{"compound": "an isolated pair of neutral Ga and Ta atoms", "system": "lowest electronic state found, relative to the separate atoms", "method": "scalar-relativistic LDA", "remark": "not checked against measurements", "interaction energy at a separation of 0.35 Å [eV]": 7898.7, "interaction energy at a separation of 0.4 Å [eV]": 5326.1, "interaction energy at a separation of 0.45 Å [eV]": 3724.8, "interaction energy at a separation of 0.5 Å [eV]": 2674.1, "interaction energy at a separation of 0.6 Å [eV]": 1423.3, "interaction energy at a separation of 0.7 Å [eV]": 774.1}
{"compound": "two-atom system of uncharged K and Se in free space", "system": "lowest electronic state found, relative to the separate atoms", "method": "scalar-relativistic MP2", "remark": "not checked against measurements", "interaction energy at a separation of 0.9 Å [eV]": 179.8, "interaction energy at a separation of 1 Å [eV]": 119.8, "interaction energy at a separation of 1.1 Å [eV]": 79.08, "interaction energy at a separation of 1.2 Å [eV]": 52.21, "interaction energy at a separation of 1.3 Å [eV]": 34.87, "interaction energy at a separation of 1.4 Å [eV]": 23.70}